Ba$_{2}$IrCuAl$_{4}$ intermetallic [No. 38], ε$_{biax}$ = +2.4% in the (100) plane | DFT (r2SCAN) | lattice constant a 7.198 Å | lattice constant b 4.336 Å | lattice constant c 12.64 Å | density 5.372 g/cm³ | mean distance to the nearest neighbour 2.711 Å | shortest distance from Ir to its first shell of neighbours 2.524 Å
niobium vanadium oxide NbVO$_{5}$ [No. 129], uniaxial strain ε = +2% along [001] | GW (G0W0 from r2SCAN) | computed smallest direct gap 3.269 eV
PtNb2Se6 [C2/m] | rev-vdW-DF2 | density of states within about 0.2 eV of the Fermi level 0.213 states/eV per atom
L10 VRh, under 3 GPa | WC | density of states within about 0.2 eV of the Fermi level 1.085 states/eV per atom | mean Fermi velocity 4.402 10⁵ m/s